DFT results

HSE06 hybrid DFT run on γ′-Ni3Al (space group Pm-3m), -1% uniaxial strain along [001] (remark: without LO-TO splitting) finished: highest-frequency Γ mode without LO–TO splitting = 338 cm⁻¹
SevenNet-l3i5 (machine-learned potential) run on orthorhombic O7 Sc3 Ta1 (space group C2221, No. 20) (remark: without LO-TO splitting) finished: highest-frequency Γ mode without LO–TO splitting = 911 cm⁻¹
PBEsol+D3(BJ)-ATM run on cubic Cu1 Pd2 Sn1 (space group Fm-3m, No. 225) (remark: without LO-TO splitting) finished: highest-frequency Γ mode without LO–TO splitting = 195 cm⁻¹
HSE06 hybrid DFT run on In2Al2P3As (space group R3m) (remark: without LO-TO splitting) finished: highest-frequency Γ mode without LO–TO splitting = 444 cm⁻¹
PET-OMat-S (machine-learned potential) run on rhombohedral Mn1 Ru1 (space group R-3m, No. 166), on the lattice of NiMn (remark: without LO-TO splitting) finished: highest-frequency Γ mode without LO–TO splitting = 364 cm⁻¹
rVV10 run on trigonal Cd1 I6 Sr2 (space group P-31m, No. 162), at 1.5 GPa (remark: without LO-TO splitting) finished: highest-frequency Γ mode without LO–TO splitting = 149 cm⁻¹
GGA-PBEsol run on tetragonal Ba2 O6 Ta1 Zr1 (space group P4/mmm, No. 123) (remark: without LO-TO splitting) finished: highest-frequency Γ mode without LO–TO splitting = 714 cm⁻¹
MACE-MPA-0 (machine-learned potential) run on rhombohedral Cu3 Hg2 S3 Te2 (space group R3m, No. 160) (remark: without LO-TO splitting) finished: highest-frequency Γ mode without LO–TO splitting = 300 cm⁻¹
r2SCAN meta-GGA run on Ti3Mg2 (space group R-3m) (remark: without LO-TO splitting) finished: highest-frequency Γ mode without LO–TO splitting = 300 cm⁻¹
HISS run on tetragonal Al3 Ga2 Ti1 (space group P-4m2, No. 115) (remark: without LO-TO splitting) finished: highest-frequency Γ mode without LO–TO splitting = 347 cm⁻¹
r2SCAN+D3(BJ) run on monoclinic As2Se3 (space group P21/c, No. 14), -3% uniaxial strain along [001] (remark: without LO-TO splitting) finished: highest-frequency Γ mode without LO–TO splitting = 286 cm⁻¹
PET-OMAD-S+D3(BJ) (machine-learned potential) run on trigonal C3 Si2 Ti1 (space group P3m1, No. 156) (remark: without LO-TO splitting) finished: highest-frequency Γ mode without LO–TO splitting = 878 cm⁻¹
r2SCAN meta-GGA run on Lu2OSeF2 (space group R-3m) (remark: without LO-TO splitting) finished: highest-frequency Γ mode without LO–TO splitting = 544 cm⁻¹
r2SCAN meta-GGA run on cubic H1 Rb3 Te1 (space group Pm-3m, No. 221) (remark: without LO-TO splitting) finished: highest-frequency Γ mode without LO–TO splitting = 656 cm⁻¹
GGA-PBEsol run on orthorhombic In1 Sn1 Ti1 (space group Cmcm, No. 63) (remark: without LO-TO splitting) finished: highest-frequency Γ mode without LO–TO splitting = 235 cm⁻¹
PET-OMAD-S (machine-learned potential) run on orthorhombic S2 Se1 Y2 (space group Immm, No. 71), +2.25% shear strain between [010] and [100] (remark: without LO-TO splitting) finished: highest-frequency Γ mode without LO–TO splitting = 301 cm⁻¹
GGA-PBEsol run on BaCrF6 (space group R-3) (remark: without LO-TO splitting) finished: highest-frequency Γ mode without LO–TO splitting = 613 cm⁻¹
r2SCAN meta-GGA run on monoclinic B2 O5 Sr1 Zn1 (space group C2, No. 5) (remark: without LO-TO splitting) finished: highest-frequency Γ mode without LO–TO splitting = 1364 cm⁻¹
SevenNet-0 (machine-learned potential) run on CdIn4P4Se (space group R3m), +3.6% shear strain between [1-100] and [11-20] (remark: without LO-TO splitting) finished: highest-frequency Γ mode without LO–TO splitting = 317 cm⁻¹
PET-MAD-S 1.6 (machine-learned potential) run on cubic Cd1 Pt3 (space group Pm-3m, No. 221), -0.8% biaxial strain in the (001) plane (remark: without LO-TO splitting) finished: highest-frequency Γ mode without LO–TO splitting = 189 cm⁻¹
MACE-MPA-0 (machine-learned potential) run on hexagonal Cr1 Ir3 Mn3 V1 (space group P-6m2, No. 187) (remark: without LO-TO splitting) finished: highest-frequency Γ mode without LO–TO splitting = 200 cm⁻¹
MEAM (force field) run on monoclinic Co2 Fe3 (space group C2/m, No. 12) (remark: without LO-TO splitting) finished: highest-frequency Γ mode without LO–TO splitting = 300 cm⁻¹
GGA-PBEsol run on orthorhombic Cs3 F1 H2 (space group Immm, No. 71), at 1.5 GPa (remark: without LO-TO splitting) finished: highest-frequency Γ mode without LO–TO splitting = 685 cm⁻¹
rigid-ion Morse (force field) run on rhombohedral Ca1 O3 Sn1 (space group R3c, No. 161) (remark: without LO-TO splitting) finished: highest-frequency Γ mode without LO–TO splitting = 842 cm⁻¹